Simulation summary

Calculations on Sc4BiSb3 (Cmmm) with AM05 yield a formation energy of -0.88 eV per atom.
Calculations on CdZnSeTe (Pmm2) (+2% biaxial strain in the (001) plane) with PBEsol on HSE06 bands + spin-orbit coupling yield an electron mobility at 300 K (mean over directions) of 840.2 cm²/(V s), an electron mobility at 300 K (in the strained plane, on average) of 835.4 cm²/(V s), an electron mobility at 300 K (normal to the strained plane) of 849.7 cm²/(V s), a hole mobility at 300 K (mean over directions) of 102.9 cm²/(V s), a hole mobility at 300 K (in the strained plane, on average) of 118.7 cm²/(V s) and a hole mobility at 300 K (normal to the strained plane) of 71.37 cm²/(V s).
With HSE, we obtain for In<sub>2</sub>NAs (R3m) a density of states within about 0.2 eV of the Fermi level of 0.135 states/eV per atom.
With r²SCAN, we obtain for CaLaS<sub>2</sub> (P4/mmm) a resistivity at 300 K of 15.2 μΩ cm.
With DFT-LDA, we obtain for cinnabar-type HgSe (P3221) (+3% biaxial strain in the (11-20) plane, other dimensions held) an energy relative to the unstrained cell of 12.92 meV/atom and a mean in-plane stress, positive in tension of 2.574 GPa.
Calculations on InSbSeTe2 (C2/m) with r2SCAN+D3(BJ) yield a formation energy of -0.35 eV per atom.
Calculations on Cs3RbTe4 (Pm) with GGA-PBEsol yield a formation energy of -0.86 eV per atom.
With HSE06+BSE, we obtain for RbLiMoO<sub>4</sub> (I-4) a binding energy of the lowest direct exciton of 3.202 eV, an energy of the lowest bright exciton of 3.251 eV and a refractive index at 589 nm with excitons of 1.744.
With GGA-PBEsol, we obtain for InGa3SbAs3 (Pm) a formation energy of -0.21 eV per atom.
Calculations on MoVN (P3m1) with r²SCAN yield a formation energy of -0.59 eV per atom.
With PBEsol+D3(BJ), we obtain for chalcopyrite CuGaTe<sub>2</sub> (I-42d) (uniaxially strained by +3% along [110], zero transverse strain) an energy relative to the unstrained cell of 7.253 meV/atom and a uniaxial stress, positive in tension of 2.975 GPa.
Calculations on MgV<sub>2</sub>S<sub>6</sub> (C2/m) with r²SCAN (remark: doubtful) yield a static dielectric constant of 17.3.
Calculations on CaB<sub>2</sub>C<sub>2</sub> (Pnnm) with DFT-LDA yield a density of states within about 0.2 eV of the Fermi level of 0.072 states/eV per atom.
Calculations on BaCa<sub>2</sub>F<sub>6</sub> (Immm) with GGA-PBEsol yield a bulk modulus of 75 GPa.
With r2SCAN+D4, we obtain for SrMg<sub>4</sub>O<sub>5</sub> (C2/m) a hole mass (harmonic mean over directions) of 1.000 m_e.
Calculations on La2Ni2Sn (Immm) with GGA-PBEsol yield a bulk modulus of 82 GPa.
With PET-OMat-S (machine-learned potential), we obtain for Ca<sub>2</sub>MgPAs (Cmc2<sub>1</sub>) a formation energy of -1.07 eV per atom.
With r²SCAN, we obtain for Sc<sub>3</sub>Sb (Pm-3n) a density of states within about 0.2 eV of the Fermi level of 1.112 states/eV per atom.
Calculations on HfRu2Si2 (I4/mmm) with HSE yield a volume of 15.2 Å³ per atom.
With PBE0, we obtain for bromellite (BeO) (-0.75% equibiaxial strain in (11-20)) a calculated band gap of 10.40 eV. As measured, unstrained BeO (wurtzite, P63mc) has a band gap of 10.63 eV (77 K, direct).
With GGA-PBEsol, we obtain for Ruddlesden–Popper Sr3Ti2O7 (I4/mmm) (+0.75% shear strain between [100] and [001]) a static dielectric constant of 129.6. As measured, unstrained Sr3Ti2O7 (I4/mmm) has a static permittivity of 57.9 (ceramic, at 2.5 GHz).
Calculations on ReMoSSe<sub>3</sub> (P3m1) with HSE06+D3(BJ) yield a formation energy of -0.52 eV per atom.
With GGA-PBEsol, we obtain for RbYIn<sub>2</sub>Br<sub>6</sub> (R3) (same cell size and shape as RbYIn<sub>2</sub>Cl<sub>6</sub>) (remark: without LO-TO splitting) a highest zone-center phonon frequency of 198 cm⁻¹.
With HISS, we obtain for SrPt<sub>4</sub>Ag (F-43m) a density of states within about 0.4 eV of the Fermi level of 0.420 states/eV per atom, a shear modulus (Hill average) of 62.30 GPa, a Young's modulus (Hill average) of 164.7 GPa, an elastic constant C11 of 222.4 GPa, an elastic constant C12 of 119.4 GPa and an elastic constant C44 of 70.76 GPa.